Calculated properties

ZrMnP (0 0 1) [Pnma], Mn termination above P
functional: r2SCAN meta-GGA
moment within spheres of topmost atoms (Mn): 4.03 μB

NaPr2IrO6 [P21/c], (010) surface, ending in O over O
functional: r2SCAN meta-GGA
remark: 4f moments left out
moment within spheres of topmost atoms (Ir): 0.71 μB

CuMg2O3 (0 0 1) [C2/m], Mg termination above O
functional: r2SCAN meta-GGA
moment within spheres of topmost atoms (Cu): 0.53 μB

V5Sb4 (1 1 0) [I4/m], Sb termination above V
functional: r2SCAN meta-GGA
moment within spheres of topmost atoms (V): 2.05 μB

NaTi5Se8 (1 0 0) [C2/m], Se termination above Ti
functional: r2SCAN meta-GGA
moment within spheres of topmost atoms (Ti): 0.35 μB

Fe2B2O5 (1 0 -1) [P-1], O termination above Fe, B and O
functional: r2SCAN+U
moment within spheres of topmost atoms (Fe): 3.30 μB

brownmillerite Ca2MnAlO5 (1 1 0), half a plane of Mn termination above CaO
functional: r2SCAN meta-GGA
moment within spheres of topmost atoms (Mn): 3.53 μB

K2IrF6 (10-10) [P-3m1], KF termination above 2 F
functional: r2SCAN meta-GGA
moment within spheres of topmost atoms (Ir): 0.50 μB

NiIrF6 (10-10) [P-31c], NiF4 termination above Ir2F4
functional: r2SCAN meta-GGA
moment within spheres of topmost atoms (Ni): 1.62 μB
moment within spheres of topmost atoms (Ir): 0.49 μB

NiPt8 (1 0 0) [I4/mmm], half a plane of NiPt2 termination above 3 Pt
functional: r2SCAN meta-GGA
moment within spheres of topmost atoms (Ni): 1.24 μB

CuSnF6 (1 0 -1) [P-1], half a plane of F termination above 2 F and CuSn
functional: r2SCAN meta-GGA
moment within spheres of topmost atoms (Cu): 0.79 μB

ZnCrF6 [R-3], (0001) surface, ending in half a plane of Zn over 3 F
functional: r2SCAN+U
moment within spheres of topmost atoms (Cr): 1.55 μB

Dy3CoAlS7 (10-10) [P6_3], S termination above S and Dy
functional: r2SCAN meta-GGA
remark: 4f moments left out
moment within spheres of topmost atoms (Co): 2.41 μB

Pb2CoWO6 (1 0 -1) [C2/m], 2 O termination above O
functional: r2SCAN+U
moment within spheres of topmost atoms (Co): 2.47 μB

Mg2CoIr5B2 (0 0 1) [P4/mbm], half a plane of Mg2CoB2 termination above 5 Ir
functional: r2SCAN meta-GGA
moment within spheres of topmost atoms (Co): 2.17 μB

WOF3 (0 0 1) [P2_12_12_1], half a plane of F termination above W
functional: r2SCAN+U
moment within spheres of topmost atoms (W): 0.05 μB

EuAuIn4 (1 1 2) [Cmcm], In termination above Au
functional: r2SCAN meta-GGA
moment within spheres of topmost atoms (Eu): 6.90 μB

Cs2CrH4F10 (0 0 1) [P2_1/c], half a plane of F termination above H, half a plane of F and Cs
functional: r2SCAN+U
moment within spheres of topmost atoms (Cr): 1.61 μB

L21 Ni2MnIn (1 1 0), Ni2MnIn termination above Ni2MnIn
functional: r2SCAN meta-GGA
moment within spheres of topmost atoms (Ni): 0.51 μB
moment within spheres of topmost atoms (Mn): 4.07 μB

clinopyroxene CaCoSi2O6 (1 1 0), O termination above Co, O and Si
functional: r2SCAN+U
moment within spheres of topmost atoms (Co): 2.51 μB

Cu2In2O5 (1 0 0) [Pna2_1], half a plane of O termination above Cu, In, half a plane of O, O, 2 O, In, Cu, Cu, In, 2 O, O, 2 O, In, Cu, Cu, In, 2 O and O
functional: r2SCAN meta-GGA
moment within spheres of topmost atoms (Cu): 0.55 μB

GdCuO2 [R-3m], (01-15) surface, ending in half a plane of GdO2 over Cu
functional: r2SCAN meta-GGA
moment within spheres of topmost atoms (Gd): 6.84 μB

NbCoIrZn (1 0 0) [F-43m], half a plane of CoIr termination above NbZn
functional: r2SCAN meta-GGA
moment within spheres of topmost atoms (Co): 1.66 μB

YCo2Ge2 (1 0 3) [I4/mmm], Co termination above Ge
functional: r2SCAN meta-GGA
moment within spheres of topmost atoms (Co): 1.73 μB

PrCoSb2 (1 0 1) [P4/nmm], Sb termination above CoSb
functional: r2SCAN meta-GGA
remark: 4f moments left out
moment within spheres of topmost atoms (Co): 1.57 μB

MnFeAl12 (0 1 0) [Amm2], 4 Al termination above MnFeAl4
functional: r2SCAN meta-GGA
moment within spheres of topmost atoms (Mn): 2.02 μB
moment within spheres of topmost atoms (Fe): 0.91 μB

La4Cu3MoO12 (0 1 1) [P2_1/m], O termination above 2 O and La2MoO
functional: r2SCAN meta-GGA
moment within spheres of topmost atoms (Cu): 0.49 μB

B2 MnZn (1 1 0), MnZn termination above MnZn
functional: r2SCAN meta-GGA
moment within spheres of topmost atoms (Mn): 4.02 μB

Bi2Fe2Ga2O9 [Pbam], (100) surface, ending in Bi over GaO
functional: r2SCAN+U
moment within spheres of topmost atoms (Fe): 3.82 μB

Pr3Mn4Sn4 [Immm], (100) surface, ending in Pr3Mn4Sn4 over Pr3Mn4Sn4
functional: r2SCAN meta-GGA
remark: 4f moments left out
moment within spheres of topmost atoms (Mn): 4.20 μB

CeCuSb2 [P4/nmm], (100) surface, ending in CeCuSb2 over CeCuSb2
functional: r2SCAN meta-GGA
moment within spheres of topmost atoms (Ce): 1.02 μB

CrNb2Se4 (2 0 -1) [C2/m], Se termination above Se and Nb
functional: r2SCAN meta-GGA
moment within spheres of topmost atoms (Cr): 3.31 μB